| Formula | Space group | Functional | Remark | Result |
|---|---|---|---|---|
| Al1 Mg3 Mo5 Na1 O20 | No. 2 | r2SCAN with spin–orbit coupling | - | valence-band spin splitting 0.00 meV; valence-band spin-splitting coefficient α 0.00 eV Å; conduction-band spin splitting Δ_c 0.00 meV; spin-splitting coefficient α_CB 0.00 eV Å |
| Ag4 Al1 Ga5 | No. 10 | r²SCAN | - | reflectance (λ = 450 nm) 76 %; reflectance (λ = 550 nm) 78 %; reflectance (λ = 633 nm) 79 %; reflectance (λ = 650 nm) 79 % |
| Ac1 Na3 Pm2 Se6 | No. 12 | HSE | 4f levels left out | computed bandgap 2.71 eV |
| Sr2CeTa2N6 | I4/mmm | r²SCAN | - | shear modulus 79.2 GPa; Young's modulus 203 GPa; lateral contraction ratio ν 0.28; ρ_calc 7.71 g/cm³; modulus of hydrostatic compression 153 GPa; elastic anisotropy index Aᵁ 0.51 |
| Al1 Mg4 Pd5 | No. 123 | r²SCAN | - | color coordinate L* 83; a* 2; CIE 1976 b* coordinate 14; CIELAB chroma C* 14 |
| HfSbSe4 | C2/m | r2SCAN+rVV10 | - | Drude plasma energy ħΩ_p 2.76 eV; rms Fermi velocity ⟨v_F²⟩^(1/2) 4.79 ×10⁵ m/s; electrical resistivity times electron MFP 34.3 ×10⁻¹⁶ Ω m²; lowest plasma frequency ω_p 1.29 eV; ω_p,max 3.56 eV; product of resistivity and electron mean free path along the most favourable axis 23.1 ×10⁻¹⁶ Ω m² |
| C16H14IN5 | P21 | r2SCAN+rVV10 | - | number of electrons in occupied 5p states per I atom 5.0; band center ε_5p − E_VBM of occupied I states -1.60 eV |
| La3Ge3Cl2 | C2/m | r2SCAN+rVV10 | - | elastic modulus c11 106 GPa; elastic modulus c12 46.3 GPa; elastic modulus c13 32.6 GPa; elastic modulus c22 108 GPa; elastic modulus c23 46.7 GPa; elastic modulus c33 107 GPa |
| Ba1 Mn2 O5 Sr1 | No. 123 | r2SCAN+U | - | average Bader volume per Ba atom 20.9 Å³; average Bader volume per Sr atom 15.3 Å³; average Bader volume per Mn atom 9.4 Å³; average Bader volume per O atom 12.7 Å³ |
| O6 Pa1 Pb2 Sc1 | No. 12 | HSE | - | computed minimum direct band gap 3.01 eV; computed band-gap energy (incl. SOC) 2.62 eV; computed E_g^dir (with SOC) 2.71 eV |
| Ni5 Sc4 Zr1 | No. 123 | r²SCAN | - | number of electrons in occupied 3d states per Sc atom 1.9; scandium 3d band centre (filled states only, Fermi level at zero) -2.21 eV; number of electrons in occupied 4d states per Zr atom 3.2; zirconium 4d band centre (filled states only, Fermi level at zero) -2.76 eV; number of electrons in occupied 3d states per Ni atom 8.9; nickel 3d band centre (filled states only, Fermi level at zero) -2.17 eV |
| Ga1 Pd5 Pt6 | No. 71 | r²SCAN | - | EFG tensor eigenvalue V_zz for Ga -0.65 ×10²¹ V/m²; η_Q(Ga) 0.80; absolute value of the nuclear quadrupole coupling constant of gallium 2.70 MHz; highest nuclear quadrupole resonance frequency of gallium 1.48 MHz |